At the r2SCAN level, the (100) surface of tetragonal BaSrNb$_{4}$O$_{12}$ [P4/mmm, No. 123] (a half layer of O termination above BaNb$_{2}$O$_{2}$, from the bulk band edges) shows an ionization potential of 6.63 eV.